Experiment gives Cs3Sb (phase not stated) a density of 4.54 g/cm³ (X-ray density). With DFT-PBE, we obtain for Cs3Sb in P63/mmc a mass density of 3.74 g/cm^3, an E_coh of 1.58 eV atom⁻¹ and a DOS at the Fermi level of 0.03 per eV per atom. Calculations on monoclinic Li5Ni2NbO8 in Pc, No. 7 with DFT-r2SCAN (remark: the magnetic order is undecided) yield a magnetic moment of 0.00 μB per atom. Calculations on trigonal K2Sm3H3S4 in P-3m1, No. 164 with DFT-r2SCAN (remark: 4f moments left out) yield a magnetic moment of 0.00 μB per atom. With r2SCAN+rVV10, we obtain for trigonal Tl2In4O7 in P-3, No. 147 a V/N of 15.7 A^3/atom. With DFT-PBEsol, we obtain for orthorhombic LuFeSi in Pnma, No. 62 a magnetic moment of 0.00 μB per atom. In the lab, TiAl (phase not stated) shows a band gap of 0 eV (metallic, no gap). Calculations on gamma-titanium monoaluminide with DFT-r2SCAN yield a calculated bandgap of 0.00 eV. With DFT (LDA), we obtain for trigonal In2HfI6 in P-31m, No. 162 a magnetic moment of 0.00 μB per atom. Calculations on orthorhombic Rb2PbO3 in Cmc21, No. 36 with the Bethe-Salpeter equation (on r2SCAN's bands) yield an E_b^BSE (lowest singlet exciton) of 0.832 eV, an energy of the first bright exciton relative to the lowest singlet exciton of 0.000 meV, an energy difference ΔE between the first non-dark singlet state and the lowest singlet state of 0.000 meV, a total oscillator strength density of the lowest-lying bright exciton of 0.39 per nm³, an oscillator strength of the first bright exciton along its strongest polarization direction of 1.2 per nm³ and an exciton singlet–triplet splitting of 314.1 meV. Calculations on rhombohedral La2CuCoO6 in R-3, No. 148 with r2SCAN+U yield a magnetic moment of 0.20 μB per atom. In the lab, Mn2O3 (phase not stated) shows a Curie-Weiss temperature of -176 K. With r2SCAN+U fit to orders, we obtain for rhombohedral dimanganese trioxide (Mn2O3) in R-3, No. 148 (transition: Néel) a molecular-field Néel point (fit to ordered spin states) of 208 K, a paramagnetic Curie temperature θ_p by total-energy mapping of magnetic orders of -68 K, a magnon bandwidth W from a fit to the energies of magnetic configurations of 41 meV and a magnon speed from a fit to the energies of magnetic configurations of 6.3 km s⁻¹. Calculations on tetragonal Sc2Ir5Si2B in P4/mbm, No. 127 with DFT-r2SCAN yield a V/N of 14.3 A^3/atom. Calculations on tetragonal Y2Ni2BeGe2 in I4/mmm, No. 139 with r2SCAN+rVV10 yield a magnetic moment of 0.12 μB per atom.